| Crystal | Space group | Case | Functional | Remark | Result | measured |
|---|---|---|---|---|---|---|
| ordered ReSe₀.₅Te₁.₅ | P3m1 | - | PBEsol | - | density of electronic states g(E) within roughly 0.2 eV on either side of the Fermi level 0.928 states/eV per atom; spin polarization around the Fermi energy 13.73 % | - |
| ReSTe | P-6m2 | - | LDA | - | density of electronic states g(E) within roughly 0.2 eV on either side of the Fermi level 0.874 states/eV per atom | - |
| KIn$_{2}$CP | P4mm, #99 | - | PBEsol+SOC | doubtful | density of electronic states g(E) within roughly 0.2 eV on either side of the Fermi level 0.175 states/eV per atom | - |
| PbVSe$_{3}$ | Pm$\bar{3}$m, #221 | - | LDA+U | not the ground state | density of electronic states g(E) within roughly 0.2 eV on either side of the Fermi level 0.843 states/eV per atom; spin polarization around the Fermi energy 67.65 % | - |
| IrIn | Pm$\bar{3}$m, #221 | +3% biaxial strain in the (001) plane | WC | - | density of electronic states g(E) within roughly 0.2 eV on either side of the Fermi level 0.595 states/eV per atom; Fermi-surface average of v$_{F}$ 3.816 10⁵ m/s | - |
| delta-AuSn | - | -4.5% biaxial strain in the (11-20) plane | PBE | - | density of electronic states g(E) within roughly 0.2 eV on either side of the Fermi level 0.362 states/eV per atom | - |
| Ba$_{2}$TiNbO$_{6}$ | Fm$\bar{3}$m, #225 | - | r²SCAN | - | density of electronic states g(E) within roughly 0.2 eV on either side of the Fermi level 0.232 states/eV per atom | - |
| RuNi$_{2}$Si$_{6}$ | P$\bar{3}$m1, #164 | - | PBEsol | - | density of electronic states g(E) within roughly 0.2 eV on either side of the Fermi level 0.245 states/eV per atom | - |
| PtPdSi | Amm2, #38 | +1.6% biaxial strain in the (001) plane, other dimensions held | PBEsol | - | density of electronic states g(E) within roughly 0.2 eV on either side of the Fermi level 0.226 states/eV per atom; E$_{strained}$ − E$_{unstrained}$ 9.914 meV/atom; mean in-plane stress σ$_{∥}$ (positive = tensile) 6.765 GPa | - |
| EuIn$_{2}$Al$_{2}$ | Imm2, #44 | - | PBE | doubtful | density of electronic states g(E) within roughly 0.2 eV on either side of the Fermi level 0.414 states/eV per atom; spin polarization around the Fermi energy 33.69 % | - |
| TaMo2 | I4/mmm | - | PBEsol | - | density of electronic states g(E) within roughly 0.2 eV on either side of the Fermi level 0.420 states/eV per atom; Fermi-surface average of v$_{F}$ 7.949 10⁵ m/s; intraband plasma frequency ω$_{p}$ (isotropic average) 7.199 eV; free-carrier plasma energy in the ab plane 7.387 eV; unscreened plasma frequency along c 6.808 eV; direction-averaged ρλ 8.649 10⁻¹⁶ Ω m² | - |
| TlGaAlSb$_{3}$ | P3m1, #156 | - | PBE+D3(BJ) | doubtful | density of electronic states g(E) within roughly 0.2 eV on either side of the Fermi level 0.036 states/eV per atom | - |
| Sn$_{2}$InN | P6$_{3}$/mmc, #194 | - | LAK | - | density of electronic states g(E) within roughly 0.2 eV on either side of the Fermi level 0.316 states/eV per atom | - |
| MnFeCo$_{2}$Ni$_{4}$ | Pmm2, #25 | +1% uniaxial strain along [001] | rSCAN | - | density of electronic states g(E) within roughly 0.2 eV on either side of the Fermi level 0.662 states/eV per atom; spin polarization around the Fermi energy -53.74 %; max. atomic spin moment m$_{s}$ 3.383 μ_B | - |
| Au$_{3}$CuSi$_{4}$ | P2/m, #10 | - | LDA | - | density of electronic states g(E) within roughly 0.2 eV on either side of the Fermi level 0.347 states/eV per atom | - |
| Cr$_{4}$CN$_{3}$ | Cmmm, #65 | - | LDA | - | density of electronic states g(E) within roughly 0.2 eV on either side of the Fermi level 0.914 states/eV per atom; spin polarization around the Fermi energy 22.54 %; max. atomic spin moment m$_{s}$ 1.417 μ_B | - |
| Ba$_{2}$CuWO$_{6}$ | Fm$\bar{3}$m, #225 | - | PBEsol | - | density of electronic states g(E) within roughly 0.2 eV on either side of the Fermi level 0.210 states/eV per atom; spin polarization around the Fermi energy -86.61 %; max. atomic spin moment m$_{s}$ 0.612 μ_B | - |
| CeLaRu4 | F-43m | at 16 GPa | PBEsol | doubtful | density of electronic states g(E) within roughly 0.2 eV on either side of the Fermi level 0.860 states/eV per atom | - |
| CoCu | Pm$\bar{3}$m, #221 | - | LDA | - | density of electronic states g(E) within roughly 0.2 eV on either side of the Fermi level 0.852 states/eV per atom; Fermi-surface average of v$_{F}$ 3.174 10⁵ m/s; spin polarization around the Fermi energy -74.47 %; max. atomic spin moment m$_{s}$ 1.368 μ_B | - |
| K$_{4}$Cd$_{2}$CS$_{2}$ | P4/mmm, #123 | at 1.5 GPa | PBE | - | density of electronic states g(E) within roughly 0.2 eV on either side of the Fermi level 0.474 states/eV per atom | - |
| ThTc$_{2}$Si$_{2}$ | I4/mmm, #139 | +0.8% biaxial strain in the (001) plane | optB86b-vdW | - | density of electronic states g(E) within roughly 0.2 eV on either side of the Fermi level 0.972 states/eV per atom; mean in-plane stress σ$_{∥}$ (positive = tensile) 0.727 GPa | - |
| Nb$_{2}$CGe | R$\bar{3}$m, #166 | - | LAK | - | density of electronic states g(E) within roughly 0.2 eV on either side of the Fermi level 0.551 states/eV per atom; Fermi-surface average of v$_{F}$ 5.144 10⁵ m/s | - |
| ZrNbCSi | R3m, #160 | - | PBE | - | density of electronic states g(E) within roughly 0.2 eV on either side of the Fermi level 0.707 states/eV per atom; Fermi-surface average of v$_{F}$ 3.409 10⁵ m/s | - |
| ZrSnSe2Te2 | P2/m | on the lattice of ZrPtSe2Te2 | PBE+D3(BJ) | - | density of electronic states g(E) within roughly 0.2 eV on either side of the Fermi level 0.410 states/eV per atom | - |
| TiTaO$_{4}$ | Cmmm, #65 | at 7.5 GPa | LDA+U | - | density of electronic states g(E) within roughly 0.2 eV on either side of the Fermi level 0.454 states/eV per atom; spin polarization around the Fermi energy 48.78 %; max. atomic spin moment m$_{s}$ 0.370 μ_B | - |
| MoVS$_{4}$ | - | 2D sheet | r²SCAN | - | density of electronic states g(E) within roughly 0.2 eV on either side of the Fermi level 0.476 states/eV per atom | - |
| face-centered cubic platinum | - | - | PBE | - | density of electronic states g(E) within roughly 0.2 eV on either side of the Fermi level 1.869 states/eV per atom; Fermi-surface average of v$_{F}$ 4.131 10⁵ m/s; shear modulus (VRH average) 55.41 GPa; isotropic Young's modulus in the Voigt–Reuss–Hill (VRH) scheme 154.9 GPa; stiffness matrix element C11 311.1 GPa; stiffness matrix element C12 221.8 GPa | shear modulus 60.9 GPa (annealed), Young's modulus 173 GPa (fcc, 293 K), C11 347 GPa (fcc), C12 250.7 GPa (fcc, 298 K) |
| TiPtSe$_{4}$ | - | 2D sheet | PBE | doubtful | density of electronic states g(E) within roughly 0.2 eV on either side of the Fermi level 0.207 states/eV per atom | - |
| InAgO | P4/mmm, #123 | - | PBE | - | density of electronic states g(E) within roughly 0.2 eV on either side of the Fermi level 0.167 states/eV per atom; Fermi-surface average of v$_{F}$ 6.978 10⁵ m/s | - |
| PdAg4Cd2In | R-3m | at 3 GPa | PBE | - | density of electronic states g(E) within roughly 0.2 eV on either side of the Fermi level 0.283 states/eV per atom | - |
| nickel monosilicide | Cmmm, #65 | on the lattice of TiSi | LDA | - | density of electronic states g(E) within roughly 0.2 eV on either side of the Fermi level 0.735 states/eV per atom; max. atomic spin moment m$_{s}$ 0.000 μ_B | - |
| ordered IrGe$_{0.5}$Si$_{0.5}$ | Pmn2$_{1}$, #31 | -3% uniaxial strain along [100], other dimensions held | r²SCAN | - | density of electronic states g(E) within roughly 0.2 eV on either side of the Fermi level 0.380 states/eV per atom | - |